First-principles data

reaction Ru(C2H5)Cp(CO)2* + H* → RuCp(CO)2* + C2H6* on Ru(10-15) precovered with 11.8 H per nm², 1.69 nm² surface supercell by harmonic transition-state theory on optB88-vdW//rev-vdW-DF2 (remark: the same calculation in rev-vdW-DF2 missed its lab check on clean surfaces' barriers; may be too fast, as any rise to the separated fragments isn't counted) => log10 of the forward rate constant in site⁻¹ s⁻¹ at 200 °C and unit coverages 1.5, log10 of the forward rate constant in site⁻¹ s⁻¹ at 300 °C and unit coverages 3.6, log10 of the forward rate constant in site⁻¹ s⁻¹ at 400 °C and unit coverages 5.0
formation of cyclo[C(CH2C)CHCHCHCH]* and O* from cyclo[C(CH2CO)CHCHCHCH]* on the Ir(100) facet by harmonic transition-state theory on optB88-vdW//rev-vdW-DF2 (remark: the same calculation in rev-vdW-DF2 missed its lab check on barriers) => log10 kf(200 °C) in s⁻¹ 4.0, log10 kf(300 °C) in s⁻¹ 5.6, log10 kf(400 °C) in s⁻¹ 6.7, log10(k_rev/s⁻¹) at 300 °C, per site at unit coverages 5.5